Compound & Symmetry & Case & Method & IP [eV] \\
\hline
Sn2BiSbSe5 & Cm, No. 8 & (010) surface plane, 8.8-Å-thick slab & HSE06 & 4.87 \\